Computed values

Formula	Space group	Functional	Result
Ta3Rh4Pd	Pmma, No. 51	r2SCAN meta-GGA	resistivity times mean free path along worst axis 23.4 ×10⁻¹⁶ Ω m²
BaAlCr2O8	P1, No. 1	r2SCAN+U	quadrupole coupling size (Al) 0.330 MHz; highest NQR line (Al) 0.095 MHz
MgTi2VO6	R3	r2SCAN+U	mean Bader basin volume (Mg) 4.6 Å³; mean Bader basin volume (Ti) 7.1 Å³; mean Bader basin volume (V) 9.2 Å³; mean Bader basin volume (O) 12.5 Å³
Hf5Fe4Rh	P4/mmm, No. 123	r2SCAN meta-GGA	volume 15.8 Å³ per atom
TiV4Al	Cmmm	r2SCAN meta-GGA	mean Bader charge (Ti) 0.92 e; mean Bader charge (V) -0.10 e; mean Bader charge (Al) -0.51 e
Ti2S3	C2/m, No. 12	r2SCAN meta-GGA	elastic constant (C46) 13.8 GPa
Cu3Sn	Cmcm, No. 63	r2SCAN meta-GGA	interband ε2 (0.5 eV) 70; interband ε2 (0.75 eV) 30; interband ε2 (1 eV) 14; interband ε2 (1.25 eV) 8.7; interband ε2 (1.5 eV) 8.8; interband ε2 (2 eV) 17
PdInBi	F-43m, No. 216	HSE06 hybrid DFT	theoretical band gap 0.00 eV